First-principles data

We ran LDA on r²SCAN+rVV10 geometries on lanthanum substituted on the hafnium site at the 180° domain wall on (010) in ferroelectric Pca2_1 Hf0.5Zr0.5O2 (with the tetragonal pattern kept and the polar layers in register, cations ordered in planes that alternate along c, at -2% biaxial strain across the polar axis, charge -1, defect at (0, 0, 0) of the non-polar parent's cell, one defect per 53 Å² of wall) (remark: not checked against measurements; the periodic cell distorts the wall's potential step; a lower state, in which the wall leaves or distant rows reverse, isn't counted; uncorrected for its images' field, which can attract the wall) and found that its E_b to the domain wall (positive if attractive) is 0.456 eV.
When the reaction O-H* + O-Zr(NEtMe)3* → (O)2Zr(NEtMe)2* + HNEtMe (later ligand exchange; following O-H* + Zr(NEtMe)4 → O-Zr(NEtMe)3* + HNEtMe; the grafted Zr is bonded to two O of the surface) on hydroxylated m-ZrO2(-111), OH_br density = 4.5 nm⁻² (br = bridging) (1.33 nm² cell) is calculated with rev-vdW-DF2//r²SCAN+rVV10 (remark: r2SCAN+rVV10 missed its lab check on barriers), the reaction barrier is 1.03 eV and the activation energy of the reverse reaction starting from the adsorbed products is 0.58 eV.
When r-TiO2 (rutile phase) ((100) film clamped to the lattice of WO2, space group C2) is calculated with r²SCAN+rVV10 (remark: not checked against measurements; one mode may be slightly unstable), the relative contribution of O orbitals to the VB edge is 0.93, the relative contribution of Ti orbitals to the VB edge is 0.07, the Ti-projected weight of the conduction band edge is 0.92 and the O-projected weight of the conduction band edge is 0.08.
We ran ωB97M-V//ωB97X-D3(BJ) on Br⁺ fragment ion production via e⁻ + TeBr3 → TeBr2 + Br⁺ + 2e⁻ in the gas phase (remark: not checked against measurements) and found that its reaction threshold energy from thermochemistry at 0 K is 12.66 eV.
We ran r²SCAN+rVV10 on HfCp2Cl2 adsorbed on dried amorphous SiO2, with strained, exposed Si and 1.4 free OH per nm² (coverage 0.69 per nm², intact) (remark: one small patch, and a learned potential made the glass; the surface is metastable, as it has a lower form) and found that its shortest interfacial Cl-Si bond, adsorbate Cl to substrate Si is 2.21 angstrom, its shortest interfacial Hf-O bond, adsorbate Hf to substrate O is 2.14 angstrom, its maximum adsorption-induced Hf–Cl bond length change is 0.298 angstrom, its maximum adsorption-induced Hf–C bond length change is 0.050 angstrom and its largest Δd(C-C) on adsorption is -0.015 angstrom.
When a wurtzite-type GaN(0001) layer contacted on both sides by grounded NiAl(110) electrodes (8 cation planes thick, CsCl-type NiAl strained to fit the film, abrupt single-domain model) is calculated with r²SCAN+rVV10 (remark: not checked against measurements), the second in-plane principal strain ε_2 of the electrode lattice-matched to the film (tension positive) is -3.6 % and the higher principal epitaxial strain of the electrode on the film (tensile positive) is -1.6 %.
We ran r2SCAN on H_i defect in amorphous Ga-Zn oxide, cation ratio Ga:Zn = 1:2 (156-atom sample no. 6) (remark: a learned potential made the glass; not checked against measurements) and found that its mean energy over all O sites relative to the most stable form found, charge +1 is 0.76 eV and its standard deviation of the energy over all O sites, charge +1 is 0.33 eV.
We ran PBE0-D3(BJ)/SMD//B3LYP-D4 on the aqueous cleavage of the Sn-O bond of Sn(OH)3-OSn(OH)3 (a cluster model of SnO2) by water (1 further explicit water, in pure water, hydrolysis) (remark: this method missed its lab check; the change with temperature is unreliable; the metal has fewer neighbors than in many solids, so may react far more easily than its film; the metal may hold too few waters; ωB97M-V's barriers on metals are below measured ones; forms with a further bridge, which can be much lower, were left out) and found that its decadic logarithm of the Eyring–Polanyi rate per bond in s⁻¹ at 80 °C in neat water is 8.8 and its decadic logarithm of the Eyring–Polanyi rate per bond in s⁻¹ at 160 °C in neat water is 9.5.
When an In atom (bonded to 6 O at 2.09 to 2.57 Å) in a-InGaZnO (In:Ga:Zn = 10:1:1) (defect-free, quenched sample 1) is calculated with HSE06 on r²SCAN geometries (remark: such values missed their lab check, which had only other elements; a learned potential made the glass), the ¹¹⁵In C_Q is 214 MHz.
We ran rev-vdW-DF2 on an ordered monolayer of the phosphonic acid C12H27O3P (R-PO(OH)2 → RPO3* + H2, R = dodecyl) on pristine (0001) facet of Co (remark: this kind of calculation missed its lab check) and found that its molecular areal density of lowest energy per molecule (candidates 3.17, 3.81 and 4.76) is 4.76 molecules/nm².
We ran optB88-vdW//rev-vdW-DF2 on AlBr adsorbed on Mo(321) (remark: the same calculation in rev-vdW-DF2 missed its lab check; some starts fell apart, so it may be short-lived) and found that its chemisorption or physisorption energy (negative if bound) is -3.66 eV and its E_form (ref. Al(s), HBr(g), H2(g)) is -3.46 eV.
When I atom elimination from GaOI upon gas-phase electron capture to leave the GaO⁻ anion is calculated with B2GP-PLYP-D3(BJ)//ωB97X-D3(BJ) (remark: not checked against measurements), the reaction threshold energy from thermochemistry at 0 K is 0.08 eV.
When the reaction [C4H10O3P]H* + HfI4 → [C4H10O3P]HfI3* + HI at a full inhibitor layer of butylphosphonic acid (bound by BuPO3H2 + OH* → PC4H10O3* + H2O; 3.3 per nm²) on amorphous HfO2 with 6.7 OH per nm² (1.19 nm² cell) is calculated with ωB97M-V//r²SCAN+rVV10 (remark: not checked against measurements; one patch of a glass that a learned potential made), the energy of the adsorbed products relative to the separated reactants is -1.35 eV and the reaction energy to the fully separated products, referenced to the separated reactants is -0.80 eV.
When an MFM capacitor at V = 0 (film: Pca21 Hf0.5Zr0.5O2 (001), both electrodes: W (110)) (8 cation planes thick, ordered alloy, bcc W strained to fit the film, abrupt single-domain model, polarization counted from cubic fluorite, with 1/6 O added for each outermost cation at its top interface, polarized away from the top interface) is calculated with LDA on r²SCAN+rVV10 geometries (remark: not checked against measurements), the out-of-plane electric field E_z inside the film (negative if antiparallel to P) is 1.4 MV/cm.
We ran harmonic transition-state theory on RPBE//rev-vdW-DF2 on the reaction HI* → H* + I* on Al-terminated θ-CuAl2(001) precovered with 10.9 F per nm² (1.46 nm² cell) (remark: the surface itself rearranges; the layer rearranges into a lower form than its reference; the layer has a lower arrangement that the search missed; counts from the reactant's rearranged layer; the top may be too high, as its layer is in a higher form than the reactant's; the search may have missed a lower arrangement of the layer; may include a further rebuilding of the surface; only an estimate, as no saddle converged; the reactant is unbound in this method, so this means little) and found that its log10(k_f/s⁻¹) at 200 °C is 11.3, its log10(k_f/s⁻¹) at 300 °C is 11.4 and its log10(k_f/s⁻¹) at 400 °C is 11.5.
We ran HSE06 on r²SCAN+rVV10 geometries on antipolar orthorhombic (Pbca) ZrO2 with Sr on 3.12% of the cation sites and compensating vacancies on 1.56% of the O sites (clamped to the polar phase's (001) plane at 0% biaxial strain, in its own lowest orientation, one quasi-random Zr31SrO63 cell) (remark: not checked against measurements) and found that its energy relative to the polar o-phase (Pca2_1) film is -6.3 meV per formula unit.